Computed values

SOGGA predicts that neutral antisite Ta on the Nb sublattice (TaNb) in TaNb₄Si₃ in #15 (supercell of 32 atoms) has a density of states within about 0.4 eV of the Fermi level of 0.556 states/eV per atom.
DFT-r2SCAN predicts that GdYPd₆In in #156 has a volume of 19 Å³ per atom.
r2SCAN+rVV10 predicts that HfNbSe3Te in Pm has a mean distance from Hf to its 6 nearest neighbours of 2.704 Å.
DFT-PBEsol predicts that Pb replacing Bi (PbBi) in ScTl₂BiS₄ in #10 (1 out of 4) has a substitution energy of 0.4 eV.
DFT-HSE06 predicts that N replacing O (NO) (site 4 of 4) in BaRuO₄ in #14 (1 out of 16) has a computed widest gap near the Fermi level of 1.767 eV, a computed gap between filled and empty levels of 1.767 eV, a net spin moment of the cell of 7 μB and a largest spin moment on one atom of 0.942 μB.
DFT-HSE06 predicts that LaSc5Al4 in P4/mmm has a density of states within about 0.4 eV of the Fermi level of 0.479 states/eV per atom.
DFT-PBEsol predicts that the neutral Te vacancy (VTe) (site 2 of 2) in Y₈As₃Te₄Se in #166 (32-atom supercell, elemental reference states) has a defect formation energy of 3.6 eV.
DFT-r2SCAN predicts that the neutral Ga vacancy (VGa) (12-fold site) in ZrMnGa₅ in #123 (28-atom supercell, elemental reference states) has a defect formation energy of 0.5 eV.
DFT-r2SCAN predicts that Se replacing S (SeS) in Co₂AgS₄ in #141 (1 out of 16) has a density of states within about 0.4 eV of the Fermi level of 0.488 states/eV per atom.
DFT-r2SCAN predicts that Fe₂IrRh₆ in #12 has a net moment of 0.8 μB per atom.
DFT-PBEsol gives TiNi₄Cu₃ in #139 a volume of 11 Å³ per atom.
PET-OMat-S (machine-learned potential) predicts that the neutral vanadium vacancy (Vac_V) in VFe₂Pt₉ in #123 (48-atom supercell, elemental reference states) has a defect formation energy of 1.9 eV.
DFT-r2SCAN predicts that Re replacing Al (ReAl) (site 2 of 3) in WAl₅ in #182 (2.5% Re doping) has a lattice constant a of 4.854 Å, a lattice constant c of 8.870 Å, a mean distance from the doped site to its 12 nearest neighbours of 2.740 Å and a change in volume per atom of -0.133 %.
DFT-PBEsol gives Rb₂ScAlF₄Cl₄ in #139 a bulk modulus of 50 GPa.
r2SCAN+rVV10 predicts that Ag replacing Zn (AgZn) in Sc₄CoZnGa₂ in #166 (1 out of 4) has a density of states within about 0.4 eV of the Fermi level of 0.463 states/eV per atom, a spin polarisation near the Fermi level of -2.60 %, a net spin moment of the cell of 2.964 μB and a largest spin moment on one atom of 1.698 μB.
DFT-PBEsol predicts that Ge replacing P (GeP) (site 4 of 5) in In₄Al₂NP₅ in #6 (1 out of 10) (remark: doubtful: the moment doesn't fit the electron count, so bands are partly filled on this k-mesh) has a net spin moment of the cell of 0.688 μB and a largest spin moment on one atom of 0.136 μB.
DFT-PBEsol gives BaMgAg₂In₂ in #164 an elastic constant C33 of 71.98 GPa, an elastic constant C44 of 20.88 GPa and a Poisson's ratio (Hill average) of 0.296.
SevenNet-0 (machine-learned potential) gives Mn₃Al₃Si₂Ge in #42 an energy of formation of -0.3 eV per atom.
DFT-r2SCAN predicts that ScTiAg₄ in #123 has a density of states within about 0.2 eV of the Fermi level of 0.377 states/eV per atom, a spin polarisation near the Fermi level of 3.77 % and a largest spin moment on one atom of 0.770 μB.
DFT-PBEsol predicts that Mg3CrN4 in Pmn21 has an energy of formation of -0.8 eV per atom.
BLYP predicts that the Y₂ScAu₂(101) surface in #127 (11.8 Å thick) has a density of states within about 0.2 eV of the Fermi level of 1.298 states/eV per atom.
DFT-PBEsol gives a neutral La vacancy (site 4 of 5) in MgLa14Bi in P4/mmm (32-atom cell) a density of states within about 0.4 eV of the Fermi level of 1.423 states/eV per atom.
DFT-r2SCAN gives Sn replacing B (SnB) in Mg₃BN₃ in #123 (1 out of 4) a lattice constant a of 3.114 Å, a lattice constant c of 8.178 Å, a mean distance from the doped site to its 2 nearest neighbours of 1.972 Å and a change in volume per atom of 6.223 %.
WC predicts that the YWC₂(110) surface in #62 (5.8 Å thick) has a density of states within about 0.2 eV of the Fermi level of 0.363 states/eV per atom.
DFT-PBEsol gives a (100) surface slab of BaGa₃Al (ca. 11 Å thick, outermost aluminum exchanged for magnesium) a computed band gap of 0.0 eV.
AM05 predicts that Sn replacing Al (SnAl) in AgAlS₂ in #156 (1 out of 9) (remark: doubtful: it includes the strain energy of another functional's geometry) has a substitution energy of 2.4 eV.
DFT-r2SCAN predicts that the In₂GaTe₃(100) surface in #12 (12.8 Å thick) has a computed band gap of 0.0 eV.
DFT-PBEsol predicts that the Au₄In₂SnSb(100) surface in #139 (11.2 Å thick) has a work function of 4.3 eV.
HISS gives the SrCoSeO₆(11-20) surface in #149 (4.9 Å thick) a computed band gap of 3.8 eV.
DFT (LDA) gives the neutral Ca vacancy (VCa) in CaPtPdAl₂ in #129 (supercell of 40 atoms) a density of states within about 0.4 eV of the Fermi level of 0.472 states/eV per atom.
DFT-PBEsol predicts that the Zr₃Fe₂Au(101) surface in #123 (11.8 Å thick) has a work function of 3.9 eV.
DFT (LDA) gives AlB2-type PuB₂ in #191 (remark: not the ground state) a density of states within about 0.4 eV of the Fermi level of 1.646 states/eV per atom, a spin polarisation near the Fermi level of 65.07 % and a largest spin moment on one atom of 3.566 μB.